DFT results

A surface Hf atom (bonded to 6 O, and to O of the adsorbate; 1.1 Å below the adsorbate-free surface's top heavy atom) beside reacted HCOOH (split into CHO2 (on Hf) and H (on O)) on pristine monoclinic HfO2(001) (surface concentration Γ = 0.95 nm⁻²) was studied in r2SCAN on r2SCAN+rVV10 geometries (remark: the surface is metastable, as it has a lower form; other products may be lower), where its Bader charge of Hf (ground state) equals 2.66 e and its Bader charge of Hf (with the core hole, counting its charge) equals 2.82 e.